C12H10Br6CuN2O2 (P2_1/c, monoclinic) was studied in r2SCAN+rVV10, where its other spins edge below the valence band top equals 0.31 eV and its other spins edge above the conduction band bottom equals 1.43 eV.

Within r2SCAN, CaVO5As (P2_1, monoclinic) is found to have an other spins edge below the valence band top of 3.33 eV and an other spins edge above the conduction band bottom of 0.44 eV.

MnCrTi3P6O24 (P1, triclinic) was studied in r2SCAN+U, where its other spins edge below the valence band top equals 0.16 eV and its other spins edge above the conduction band bottom equals 2.00 eV.

Pu3MgK2O12 (P-1, triclinic) was studied in r2SCAN+U, where its other spins edge below the valence band top equals 0.33 eV and its other spins edge above the conduction band bottom equals 0.15 eV.

Within r2SCAN+rVV10, IrTl2Br2F4 (C2/m, monoclinic) is found to have an other spins edge below the valence band top of 0.15 eV and an other spins edge above the conduction band bottom of 0.95 eV.

PtCuF6 (Cc, monoclinic) was studied in r2SCAN+U, where its other spins edge below the valence band top equals 0.08 eV and its other spins edge above the conduction band bottom equals 0.81 eV.

PuCuCsS3 (Cmcm, orthorhombic) was studied in r2SCAN+rVV10, where its other spins edge below the valence band top equals 0.41 eV and its other spins edge above the conduction band bottom equals 1.32 eV.

Within r2SCAN+U, NpBaNa2F8 (I-4m2, tetragonal) is found to have an other spins edge below the valence band top of 1.91 eV and an other spins edge above the conduction band bottom of 1.00 eV.

Within r2SCAN+U, CrMnO4 (Cmcm, orthorhombic) is found to have an other spins edge below the valence band top of 1.92 eV and an other spins edge above the conduction band bottom of 0.57 eV.

NpCuF6 (P-1, triclinic) was studied in r2SCAN+U, where its other spins edge below the valence band top equals 0.97 eV and its other spins edge above the conduction band bottom equals 1.67 eV.

Within r2SCAN+U, Fe10OF19 (P1, triclinic) is found to have an other spins edge below the valence band top of 0.00 eV and an other spins edge above the conduction band bottom of 1.60 eV.

VMgTl2F6 (Fm-3m, cubic) was studied in r2SCAN+U, where its other spins edge below the valence band top equals 2.70 eV and its other spins edge above the conduction band bottom equals 0.12 eV.

NpCsSeS (P-3m1, trigonal) was studied in r2SCAN+rVV10, where its other spins edge below the valence band top equals 2.07 eV and its other spins edge above the conduction band bottom equals 0.44 eV.

Ni2V4O9 (Cc) was studied in r2SCAN+U, where its other spins edge below the valence band top equals 1.41 eV and its other spins edge above the conduction band bottom equals 0.96 eV.

Ti2Sr2O5 (Cc, monoclinic) was studied in r2SCAN+U, where its other spins edge below the valence band top equals 2.96 eV and its other spins edge above the conduction band bottom equals 0.18 eV.

Within r2SCAN+rVV10, Y2CeK3S6 (C2/m, monoclinic) is found to have an other spins edge below the valence band top of 1.99 eV and an other spins edge above the conduction band bottom of 0.06 eV.